DFT results

Task: estimate the PBE0@PBE result for PbCdTe2O6 [Pm, #6].
Answer: theoretical smallest direct gap 3.369 eV

Task: estimate the SevenNet-l3i5 (machine-learned potential) result for CsVBr3 [P6_3/mmc, #194] (+3% biaxial strain in the (10-10) plane) (remark: not the ground state; without LO-TO splitting).
Answer: top optical phonon 211 cm-1

Q: What does PBE+U give for Co3Bi4O6F6 [P1, #1]?
A: The theoretical gap between filled and empty bands at the mesh's k-points, which can be wider than the band gap (0 if under 0.1 eV) is 2.49 eV.

Q: What does PBE give for SiGeO4 [F-43m, #216]?
A: The mean electron mass is 0.46 m_e.

Q: What does MACE-MPA-0 (machine-learned potential) give for Hf3NbO8 [Cmmm, #65] (remark: without LO-TO splitting)?
A: The top optical phonon is 656 cm-1.

Task: estimate the r2SCAN result for HfTi3Nb2N6 [P4/mmm, #123].
Answer: lattice constant a 3.084 Å, lattice constant c 13.05 Å, density 7.921 g/cm³ and mean distance to the nearest neighbour 2.124 Å

Q: What does PBE0@PBE give for LiAgF2 [R-3m, #166] (-3% uniaxial strain along [1-100])?
A: The theoretical smallest direct gap is 5.622 eV.

Task: estimate the r2SCAN result for ZnCu2 [I4/mmm, #139].
Answer: density of states within about 0.2 eV of the Fermi level 0.280 states/eV per atom and mean Fermi velocity 11.46 10⁵ m/s

Task: estimate the PBEsol result for Zr2CN [P4/mmm, #123].
Answer: volume 12 Å³/atom

Task: estimate the PBE result for Na2NbSbO6 [R-3, #148] (R-3 order with 100% unlike pairs).
Answer: mean electron mass 0.62 m_e

Q: What does PBEsol give for AuInSe2 [P3m1, #156]?
A: The energy of formation is -0.2 eV/atom.

Q: What does WC give for Mo6GaBi [Pm-3, #200]?
A: The theoretical band gap is 0.0 eV.

Task: estimate the PBE result for SrAl2HfO6 [P4/mmm, #123].
Answer: energy of formation -2.9 eV/atom

Task: estimate the MACE-MPA-0 (machine-learned potential) result for GeSi3O8 [C2] (+0.5% biaxial strain in the (001) plane).
Answer: volume 16 Å³/atom

Task: estimate the PBE result for Sr2PtPd3As4 [Cm, #8] (-1.2% biaxial strain in the (001) plane).
Answer: lattice constant a 11.04 Å, lattice constant b 4.422 Å, lattice constant c 9.106 Å, density 8.045 g/cm³, mean distance to the nearest neighbour 2.674 Å and shortest distance from Pt to its first shell of neighbours 2.515 Å

Q: What does PBE give for In3SbPAs [P3m1] (remark: doubtful)?
A: The shear modulus (Hill average) is 20.92 GPa, the Young's modulus (Hill average) is 54.49 GPa, the elastic constant C11 is 75.15 GPa, the elastic constant C12 is 35.92 GPa, the elastic constant C13 is 25.14 GPa and the elastic constant C33 is 90.35 GPa.